First-principles data

amorphous SiO2 with 4.1 OH per nm², reaction O-[C6H15Si]* + MoO2Cl2 → O-MoOCl2(O[C6H15Si])* at a full inhibitor layer of butyl(dimethylamino)dimethylsilane (bound by SiMe2(nBu)(NMe2) + H* → SiC6H15* + C2H7N; 2.1 per nm²), less one molecule per cell,, 1.45 nm² cell; r²SCAN+rVV10 (remark: not checked against measurements; one patch of a glass that a learned potential made; the slab has a lower form); ΔE$_{rxn}$ (separated reactants → adsorbed products) -0.54 eV
the reaction SiH2OC(CF3)(CHC(CF3)(O))* → SiHOC(CF3)(CHC(CF3)(O))* + H* on Cu(111); rev-vdW-DF2 (remark: not checked against measurements); reaction energy with each species adsorbed separately 0.12 eV
the reaction CH3CCHC(CH3)O* → CH3CCH* + CH3CO* on Si-terminated CoSi2(111); RPBE//rev-vdW-DF2 (remark: not checked against measurements); reaction energy with each species adsorbed separately -0.24 eV
the reaction Mo(PF2)(PF3)* → Mo(PF2)* + PF3* on Mo(110); rev-vdW-DF2 (remark: this method puts whole depositions too far uphill); reaction energy with each species adsorbed separately 0.40 eV
C$_2$H$_2$* → CHC* + H* on Ru(10$\bar{1}$1); r²SCAN+rVV10//rev-vdW-DF2 (remark: not checked against measurements); reaction energy with each species adsorbed separately -0.35 eV
fluorinated α-Al2O3(0001), with 15.3 F per nm², ligand transfer F* + AlCl(CH3)2 → CH3* + AlFCl(CH3), which hands CH3 to a top Al atom (originally bonded to 3 O and 3 F), 1.37 nm² cell; ωB97M-V//r²SCAN+rVV10 (remark: not checked against measurements; a surface atom is also pulled from its site; the product has a lower form); reaction energy ΔE = E(separated products) − E(separated reactants) 2.21 eV; desorption energy of the product molecule 1.74 eV
hydroxylated monoclinic HfO$_2$($\bar{1}$11) surface with terminal and bridging OH densities of 2.3 and 2.3 nm⁻², respectively, reaction O-H* + (O)2Hf(NMe2)2* → (O)3Hf(NMe2)* + HNMe2 (later ligand exchange; following O-H* + Hf(NMe2)4 → O-Hf(NMe2)3* + HNMe2 and then O-H* + O-Hf(NMe2)3* → (O)2Hf(NMe2)2* + HNMe2; the grafted Hf is bonded to four O of the surface), 1.31 nm² cell; RPBE//r²SCAN+rVV10 (remark: not checked against measurements; may be largely strain; the initial surface has a lower form); reaction energy with products at infinite separation 1.07 eV; reaction energy to the adsorbed products, before desorption 0.05 eV
CH$_2$CHCHCHO* → CH$_2$CHCHCO* + H* on Rh(111); optB88-vdW//rev-vdW-DF2 (remark: not checked against measurements); reaction energy with each species adsorbed separately -0.21 eV
reaction cyclo[C(CH3)(O)CHCHCHCH]* → (MeCp)* + O* on Ir(111); RPBE//rev-vdW-DF2 (remark: not checked against measurements); reaction energy with each species adsorbed separately -0.28 eV
the reaction HN(CH3)2* → N(CH3)2* + H* on Si-terminated Mo5Si3(110); rev-vdW-DF2 (remark: not checked against measurements); reaction energy with each species adsorbed separately -0.77 eV
Si(100)(2×1)-F, one F atop each dimer atom, etch step (*Si)2SiF2 + F(g) → (*Si)SiF3 + *Si• (F• breaking the Si-Si back bond; once the site has reacted with 1 F2), 1.18 nm² cell; HSE06-D3(BJ)//r²SCAN+rVV10 with a ωB97M-V cluster correction (remark: not checked against measurements; its electronic state is in doubt); reaction energy from the separated reactants to the product -3.99 eV